{"compound": "Al1 Cd1 Sb1 Te1", "space_group": "R3m", "method": "PBEsol", "elastic constant C33 [GPa]": 88.44, "elastic constant C44 [GPa]": 18.24, "Poisson's ratio (Voigt–Reuss–Hill average)": 0.307, "isotropic aggregate V_P [km/s]": 3.827, "shear sound speed (polycrystalline) [km/s]": 2.020, "Debye temperature Θ_D from the average sound velocity [K]": 212.9}
{"compound": "S1 Se3 Ta1 W1", "space_group": "P-3m1", "system": "P = 8 GPa", "method": "HSE06+D3(BJ)", "elastic constant C33 [GPa]": 202.4, "elastic constant C44 [GPa]": 39.22, "Poisson's ratio (Voigt–Reuss–Hill average)": 0.262}
{"compound": "C3 Fe6 N2", "space_group": "R-3m", "method": "PBEsol", "elastic constant C33 [GPa]": 384.4, "elastic constant C44 [GPa]": 104.7, "Poisson's ratio (Voigt–Reuss–Hill average)": 0.380, "isotropic aggregate V_P [km/s]": 7.598, "shear sound speed (polycrystalline) [km/s]": 3.347, "Debye temperature Θ_D from the average sound velocity [K]": 543.1}
{"compound": "As1 La1 S4", "space_group": "I4_1/a", "method": "PBEsol", "elastic constant C33 [GPa]": 87.44, "elastic constant C44 [GPa]": 21.21, "Poisson's ratio (Voigt–Reuss–Hill average)": 0.364, "isotropic aggregate V_P [km/s]": 4.683, "shear sound speed (polycrystalline) [km/s]": 2.163, "Debye temperature Θ_D from the average sound velocity [K]": 255.7}
{"compound": "Mo4W5", "space_group": "P-3m1", "system": "on the lattice of Ta4W5", "method": "PBEsol", "elastic constant C33 [GPa]": 388.7, "elastic constant C44 [GPa]": 135.0, "Poisson's ratio (Voigt–Reuss–Hill average)": 0.277, "isotropic aggregate V_P [km/s]": 5.273, "shear sound speed (polycrystalline) [km/s]": 2.928, "Debye temperature Θ_D from the average sound velocity [K]": 382.1}
{"compound": "ZrNbPt12Sb2", "space_group": "I4/mmm", "method": "r2SCAN", "elastic constant C33 [GPa]": 308.1, "elastic constant C44 [GPa]": 73.41, "Poisson's ratio (Voigt–Reuss–Hill average)": 0.384, "isotropic aggregate V_P [km/s]": 4.082, "shear sound speed (polycrystalline) [km/s]": 1.773, "Debye temperature Θ_D from the average sound velocity [K]": 234.9}
{"compound": "Ge1 O8 Rb2 Se2", "space_group": "R-3m", "method": "HSE06", "elastic constant C33 [GPa]": 74.22, "elastic constant C44 [GPa]": 16.58, "Poisson's ratio (Voigt–Reuss–Hill average)": 0.292, "isotropic aggregate V_P [km/s]": 3.990, "shear sound speed (polycrystalline) [km/s]": 2.163, "Debye temperature Θ_D from the average sound velocity [K]": 286.5}
{"compound": "CaLiGa3", "space_group": "I-4m2", "system": "on the lattice of CaZnGa3", "method": "PBEsol", "elastic constant C33 [GPa]": 100.8, "elastic constant C44 [GPa]": 36.55, "Poisson's ratio (Voigt–Reuss–Hill average)": 0.233, "isotropic aggregate V_P [km/s]": 4.753, "shear sound speed (polycrystalline) [km/s]": 2.804, "Debye temperature Θ_D from the average sound velocity [K]": 348.4}
{"compound": "Cl2 I2 K2 Mg1", "space_group": "I4/mmm", "system": "P = 1.5 GPa", "method": "PBEsol", "elastic constant C33 [GPa]": 47.23, "elastic constant C44 [GPa]": 6.00, "Poisson's ratio (Voigt–Reuss–Hill average)": 0.312, "isotropic aggregate V_P [km/s]": 3.530, "shear sound speed (polycrystalline) [km/s]": 1.845, "Debye temperature Θ_D from the average sound velocity [K]": 199.6}
{"compound": "Ca2 Lu1 P3 Pd7", "space_group": "I-4m2", "method": "PBEsol", "elastic constant C33 [GPa]": 199.0, "elastic constant C44 [GPa]": 46.51, "Poisson's ratio (Voigt–Reuss–Hill average)": 0.342, "isotropic aggregate V_P [km/s]": 4.870, "shear sound speed (polycrystalline) [km/s]": 2.388, "Debye temperature Θ_D from the average sound velocity [K]": 310.5}
{"compound": "Al2 Cu1 Rh3", "space_group": "P3m1", "method": "PBEsol", "elastic constant C33 [GPa]": 387.7, "elastic constant C44 [GPa]": 68.98, "Poisson's ratio (Voigt–Reuss–Hill average)": 0.299, "isotropic aggregate V_P [km/s]": 5.981, "shear sound speed (polycrystalline) [km/s]": 3.203, "Debye temperature Θ_D from the average sound velocity [K]": 448.4}
{"compound": "As1 C2 In1 V4", "space_group": "P-6m2", "method": "r2SCAN", "elastic constant C33 [GPa]": 311.1, "elastic constant C44 [GPa]": 135.4, "Poisson's ratio (Voigt–Reuss–Hill average)": 0.239, "isotropic aggregate V_P [km/s]": 6.924, "shear sound speed (polycrystalline) [km/s]": 4.053, "Debye temperature Θ_D from the average sound velocity [K]": 576.3}
{"compound": "Al6 Co1 La1", "space_group": "P4/mmm", "system": "using the LaCoGa6 cell parameters", "method": "PBEsol", "elastic constant C33 [GPa]": 207.1, "elastic constant C44 [GPa]": 51.48, "Poisson's ratio (Voigt–Reuss–Hill average)": 0.273, "isotropic aggregate V_P [km/s]": 6.577, "shear sound speed (polycrystalline) [km/s]": 3.676, "Debye temperature Θ_D from the average sound velocity [K]": 468.8}
{"compound": "delafossite AgInO2", "space_group": "R-3m", "method": "r2SCAN", "elastic constant C33 [GPa]": 322.6, "elastic constant C44 [GPa]": 8.57, "Poisson's ratio (Voigt–Reuss–Hill average)": 0.389}
{"compound": "ordered Mo0.5W0.5Al5", "space_group": "P312", "method": "r2SCAN", "elastic constant C33 [GPa]": 306.7, "elastic constant C44 [GPa]": 117.3, "Poisson's ratio (Voigt–Reuss–Hill average)": 0.187, "isotropic aggregate V_P [km/s]": 7.471, "shear sound speed (polycrystalline) [km/s]": 4.636, "Debye temperature Θ_D from the average sound velocity [K]": 615.4}
{"compound": "B1 Ga1 P2", "space_group": "R3m", "system": "using the GaBAs2 cell parameters", "method": "PBEsol", "elastic constant C33 [GPa]": 175.1, "elastic constant C44 [GPa]": 59.73, "Poisson's ratio (Voigt–Reuss–Hill average)": 0.106, "isotropic aggregate V_P [km/s]": 6.541, "shear sound speed (polycrystalline) [km/s]": 4.343, "Debye temperature Θ_D from the average sound velocity [K]": 540.0}
{"compound": "Au6 La2 Tl1", "space_group": "P-3m1", "system": "using the La2Au6Al cell parameters", "method": "r2SCAN", "elastic constant C33 [GPa]": 170.6, "elastic constant C44 [GPa]": 38.37, "Poisson's ratio (Voigt–Reuss–Hill average)": 0.419, "isotropic aggregate V_P [km/s]": 3.259, "shear sound speed (polycrystalline) [km/s]": 1.216, "Debye temperature Θ_D from the average sound velocity [K]": 147.3}
{"compound": "CaAt2", "space_group": "P-3m1", "method": "rev-vdW-DF2", "elastic constant C33 [GPa]": 18.99, "elastic constant C44 [GPa]": 5.66, "Poisson's ratio (Voigt–Reuss–Hill average)": 0.264}
{"compound": "Hf1 S6 Sn2", "space_group": "P-31m", "method": "r2SCAN+D3(BJ)", "elastic constant C33 [GPa]": 29.74, "elastic constant C44 [GPa]": 8.11, "Poisson's ratio (Voigt–Reuss–Hill average)": 0.252}
{"compound": "Ag1 S2 Sc1", "space_group": "P3m1", "method": "B3LYP", "elastic constant C33 [GPa]": 112.0, "elastic constant C44 [GPa]": 16.87, "Poisson's ratio (Voigt–Reuss–Hill average)": 0.326, "isotropic aggregate V_P [km/s]": 4.878, "shear sound speed (polycrystalline) [km/s]": 2.481, "Debye temperature Θ_D from the average sound velocity [K]": 295.4}
{"compound": "Mo2 N1", "space_group": "P-31m", "method": "r2SCAN", "elastic constant C33 [GPa]": 405.0, "elastic constant C44 [GPa]": 169.2, "Poisson's ratio (Voigt–Reuss–Hill average)": 0.323, "isotropic aggregate V_P [km/s]": 7.179, "shear sound speed (polycrystalline) [km/s]": 3.675, "Debye temperature Θ_D from the average sound velocity [K]": 532.6}
{"compound": "Mo1 O2", "space_group": "R3m", "method": "rev-vdW-DF2", "elastic constant C33 [GPa]": 53.85, "elastic constant C44 [GPa]": 11.08, "Poisson's ratio (Voigt–Reuss–Hill average)": 0.269}
{"compound": "Br1 P1 Pb1 Sr1", "space_group": "R3m", "method": "PBEsol", "elastic constant C33 [GPa]": 31.57, "elastic constant C44 [GPa]": 13.58, "Poisson's ratio (Voigt–Reuss–Hill average)": 0.263, "isotropic aggregate V_P [km/s]": 2.929, "shear sound speed (polycrystalline) [km/s]": 1.660, "Debye temperature Θ_D from the average sound velocity [K]": 176.4}
{"compound": "Sc5SeS4", "space_group": "R-3m", "method": "r2SCAN", "elastic constant C33 [GPa]": 152.7, "elastic constant C44 [GPa]": 81.17, "Poisson's ratio (Voigt–Reuss–Hill average)": 0.263, "isotropic aggregate V_P [km/s]": 6.731, "shear sound speed (polycrystalline) [km/s]": 3.818, "Debye temperature Θ_D from the average sound velocity [K]": 480.5}
{"compound": "Al1 C2 Ge1 Nb4", "space_group": "P-6m2", "method": "PBEsol", "elastic constant C33 [GPa]": 284.2, "elastic constant C44 [GPa]": 159.8, "Poisson's ratio (Voigt–Reuss–Hill average)": 0.263, "isotropic aggregate V_P [km/s]": 6.825, "shear sound speed (polycrystalline) [km/s]": 3.870, "Debye temperature Θ_D from the average sound velocity [K]": 529.1}
{"compound": "Ni1 S4 Y5", "space_group": "I4/m", "method": "r2SCAN", "elastic constant C33 [GPa]": 184.2, "elastic constant C44 [GPa]": 40.61, "Poisson's ratio (Voigt–Reuss–Hill average)": 0.260, "isotropic aggregate V_P [km/s]": 5.564, "shear sound speed (polycrystalline) [km/s]": 3.169, "Debye temperature Θ_D from the average sound velocity [K]": 377.3}
{"compound": "Pd4 Pt3", "space_group": "R3", "system": "using the Pt3Ni4 cell parameters", "method": "PBEsol", "elastic constant C33 [GPa]": 746.2, "elastic constant C44 [GPa]": 104.1, "Poisson's ratio (Voigt–Reuss–Hill average)": 0.387, "isotropic aggregate V_P [km/s]": 6.002, "shear sound speed (polycrystalline) [km/s]": 2.578, "Debye temperature Θ_D from the average sound velocity [K]": 372.8}
{"compound": "Ag1 Ga4 Zn5", "space_group": "R-3m", "method": "PBEsol", "elastic constant C33 [GPa]": 159.0, "elastic constant C44 [GPa]": 43.15, "Poisson's ratio (Voigt–Reuss–Hill average)": 0.332, "isotropic aggregate V_P [km/s]": 3.943, "shear sound speed (polycrystalline) [km/s]": 1.978, "Debye temperature Θ_D from the average sound velocity [K]": 263.4}
{"compound": "TlGaF6", "space_group": "R-3", "method": "PBEsol", "elastic constant C33 [GPa]": 75.86, "elastic constant C44 [GPa]": 42.35, "Poisson's ratio (Voigt–Reuss–Hill average)": 0.176, "isotropic aggregate V_P [km/s]": 3.181, "shear sound speed (polycrystalline) [km/s]": 1.995, "Debye temperature Θ_D from the average sound velocity [K]": 274.5}
{"compound": "Mg1 Pd2 Zr1", "space_group": "P6_3/mmc", "method": "r2SCAN", "elastic constant C33 [GPa]": 207.2, "elastic constant C44 [GPa]": 31.09, "Poisson's ratio (Voigt–Reuss–Hill average)": 0.364, "isotropic aggregate V_P [km/s]": 4.853, "shear sound speed (polycrystalline) [km/s]": 2.243, "Debye temperature Θ_D from the average sound velocity [K]": 287.7}
{"compound": "Ag6 Al1 Ni1", "space_group": "P4/mmm", "method": "PBEsol", "elastic constant C33 [GPa]": 156.0, "elastic constant C44 [GPa]": 57.11, "Poisson's ratio (Voigt–Reuss–Hill average)": 0.372}
{"compound": "Co1 Pd3 Sn4", "space_group": "P-3m1", "method": "PBEsol", "elastic constant C33 [GPa]": 220.4, "elastic constant C44 [GPa]": 72.55, "Poisson's ratio (Voigt–Reuss–Hill average)": 0.342, "isotropic aggregate V_P [km/s]": 4.468}